* Ti4FeRh5 in P4/mmm: r2SCAN Ti 3d PDOS at E_F (states/eV/Ti atom) 1.03, Fe 3d PDOS at E_F (states/eV/Fe atom) 0.65, Rh 4d PDOS at E_F (states/eV/Rh atom) 0.57